clean Cu(111), surface Cu atom (bonded to 9 Cu, and to As of the adsorbate; 0.1 Å above the adsorbate-free surface's top heavy atom) beside intact adsorbed AsH2(tBu), surface coverage 1.14 nm⁻² by r²SCAN on r²SCAN+rVV10 geometries => Cu Bader charge (ground state) 0.00 e, QTAIM charge of Cu in the presence of the core hole, including the hole's charge 0.51 e